Calculated properties

| crystal | case | functional | remark | quadrupole coupling C_Q of ¹⁷O [MHz] |
|---|---|---|---|---|
| amorphous phase of InGaZnO4 (3 K/ps quench) | O atom (bonded to 3 Ga; 2.90 Å from the defect) at interstitial H (charge -1; as H on metal; nearest metals Zn at 1.7 Å, Zn at 1.9 Å, In at 2.2 Å, Ga at 2.7 Å and Ga at 3.1 Å) | HSE06 on r2SCAN geometries | such values missed their lab check; a learned potential made the glass; usually not the lowest form at this charge; includes a lasting rearrangement of the glass | 5.80 |